crystal & symmetry & method & volume [Å³/atom] \\
\hline
Be3ZnTe4 & P-43m & DFT-PBEsol & 23.5 \\
W$_2$Al & I4/mcm & MS-PBEl & 15.2 \\